Task: estimate the r2SCAN meta-GGA result for GdGa3O6 (C2/m).
Answer: conduction-band effective mass 0.32 m₀

Q: What does LDA (VWN) give for B2NP (P3m1) (remark: doubtful: the gap is so narrow that the bands may be inverted)?
A: The conduction-band effective mass is 0.41 m₀.

Q: What does r2SCAN meta-GGA give for half-Heusler PtHfGe?
A: The conduction-band effective mass is 0.99 m₀.

Q: What does r²SCAN+D3(BJ) give for BiSbTe2Br2 (Pm)?
A: The conduction-band effective mass is 0.20 m₀.

Q: What does DFT (PBEsol) give for ZnAgSO₄F (C2/c, monoclinic)?
A: The conduction-band effective mass is 0.44 m₀.

Q: What does DFT (PBEsol) give for SnC5Si2 (I-4)?
A: The conduction-band effective mass is 0.66 m₀.

Task: estimate the HSE06 hybrid DFT result for BiYO₄ (C2/c, monoclinic).
Answer: conduction-band effective mass 0.38 m₀

Task: estimate the DFT-LDA result for VInBiF6 (P3).
Answer: conduction-band effective mass 0.96 m₀

Task: estimate the r2SCAN meta-GGA result for SrP₄ (P2₁/c, monoclinic).
Answer: conduction-band effective mass 0.98 m₀

Task: estimate the r2SCAN meta-GGA result for Fr₆S₂IBr (P6̄m2, hexagonal).
Answer: conduction-band effective mass 0.32 m₀

Q: What does HSE06 hybrid DFT give for InPOS₃ (P1, triclinic)?
A: The conduction-band effective mass is 0.50 m₀.

Task: estimate the DFT (PBEsol) result for Ga₂BP₃ (P3m1, trigonal).
Answer: conduction-band effective mass 0.38 m₀

Q: What does DFT (PBEsol) give for In₂Bi₂S₅O (P1, triclinic)?
A: The conduction-band effective mass is 0.56 m₀.

Q: What does vdW-DF3-opt2 give for sodium hexafluorozirconate (Na₂ZrF₆) (P3̄1m, trigonal) (remark: doubtful)?
A: The conduction-band effective mass is 6.08 m₀.

Q: What does r2SCAN meta-GGA give for H₂AlCoO₄ (Cm, monoclinic) (remark: doubtful)?
A: The conduction-band effective mass is 0.83 m₀.

Q: What does AM05 give for ZnY₂GeN₄ (I4̄, tetragonal)?
A: The conduction-band effective mass is 0.42 m₀.

Task: estimate the WC result for SrTe₃ (P4/mbm, tetragonal).
Answer: conduction-band effective mass 0.15 m₀

Task: estimate the SOGGA result for YIn3GaN5 (R3m) (remark: doubtful: the gap is so narrow that the bands may be inverted).
Answer: conduction-band effective mass 0.07 m₀

Q: What does rVV10 give for Zr₃Se₄TeS (Cm, monoclinic) (remark: doubtful: the gap is so narrow that the bands may be inverted)?
A: The conduction-band effective mass is 0.50 m₀.

Q: What does r²SCAN+D3(BJ)-ATM give for Mg₂Li₂RbCsO₄ (Cm, monoclinic)?
A: The conduction-band effective mass is 0.43 m₀.

Task: estimate the WC result for NbAu₃Se₂STe (Cm, monoclinic).
Answer: conduction-band effective mass 0.23 m₀

Q: What does r2SCAN meta-GGA give for CsNaMg2P2 (P4mm)?
A: The conduction-band effective mass is 0.24 m₀.

Q: What does r2SCAN meta-GGA give for Sr₂As₂O₂Te₂Se (C2/m, monoclinic) (remark: doubtful)?
A: The conduction-band effective mass is 0.35 m₀.

Task: estimate the DFT (PBEsol) result for PbAgCl₃ (Pm, monoclinic).
Answer: conduction-band effective mass 0.78 m₀